YTe2S (Cmcm) by r2SCAN+rVV10 → PDOS(E_F) of yttrium 4d orbitals per eV per atom of Y 0.031, PDOS(E_F) of tellurium 5s orbitals per eV per atom of Te 0.028, PDOS(E_F) of tellurium 5p orbitals per eV per atom of Te 0.24, PDOS(E_F) of sulfur 3p orbitals per eV per atom of S 0.014
tetragonal BaAgIn5 (P4/mmm) by r²SCAN → imaginary part of the interband dielectric function at 0.5 eV 84, imaginary part of the interband dielectric function at 0.75 eV 60, imaginary part of the interband dielectric function at 1 eV 50, imaginary part of the interband dielectric function at 1.25 eV 43, imaginary part of the interband dielectric function at 1.5 eV 32, imaginary part of the interband dielectric function at 2 eV 16
tetragonal Ag3TiS4 (I-42m) by r²SCAN → zz component of the Ti electric-field-gradient tensor in its principal axis system 0.20 ×10²¹ V/m², titanium electric field gradient (EFG) asymmetry parameter 0.00, absolute value of eQV_zz/h at the titanium nucleus 1.18 MHz, highest-frequency Ti NQR line 0.254 MHz, zz component of the S electric-field-gradient tensor in its principal axis system -4.36 ×10²¹ V/m², sulfur electric field gradient (EFG) asymmetry parameter 0.05
monoclinic La3AuC (P2_1/m) by r²SCAN → bare conduction-electron plasma energy E_p 2.35 eV, smallest principal Drude plasma energy ħω_p 2.19 eV, first (lowest) plasmon energy 11.10 eV, opaque-surface solar absorptance α_sol 47 %, daylight transmittance of a 10 nm film 31 %, width of the photon-energy range with hyperbolic dispersion 0.00 eV
cubic Ba4InNb3O12 (Im-3m) by r²SCAN → net spin moment 0.10 μ_B/atom
orthorhombic TcCl2F2 (Immm) by r2SCAN+rVV10 → electron mass parallel to the a-axis 3.9 m0, m_e*[010] 17 m0
Eu3Co2In15 (P4/mbm) by r²SCAN → plasma energy 2.27 eV, RMS Fermi velocity 3.43 ×10⁵ m/s, ρ_0 × λ 35.8 ×10⁻¹⁶ Ω m², lowest plasma frequency ω_p 1.79 eV, plasma frequency along the direction where it is highest 3.01 eV, ρλ product along the best axis 21.6 ×10⁻¹⁶ Ω m²
orthorhombic HgCdAsBr (Pmma) by r2SCAN+rVV10 → zz component of the Cd electric-field-gradient tensor in its principal axis system -15.3 ×10²¹ V/m², cadmium electric field gradient (EFG) asymmetry parameter 0.59, zz component of the As electric-field-gradient tensor in its principal axis system -5.25 ×10²¹ V/m², arsenic electric field gradient (EFG) asymmetry parameter 0.62, absolute value of eQV_zz/h at the arsenic nucleus 39.5 MHz, highest-frequency As NQR line 21.0 MHz
IrI2Br (C2/m) by r2SCAN+rVV10 → effective hole mass along a direction 9° from the a axis 1.8 m0, effective mass of holes in the b direction 1.9 m0, hole effective mass at 9° from the normal to the ab plane 3.4 m0
HgAs2O6 (P-31m) by r²SCAN → m_n* parallel to the (001) plane 0.23 m0, m_e*[001] 0.24 m0
orthorhombic SrPd (Pnma) by r²SCAN → mean Bader charge on strontium atoms 1.30 e, mean Bader charge on palladium atoms -1.30 e
Hf5Co2Ir (I4/mcm) by r²SCAN → mean Bader charge on hafnium atoms 1.31 e, mean Bader charge on cobalt atoms -1.76 e, mean Bader charge on iridium atoms -3.04 e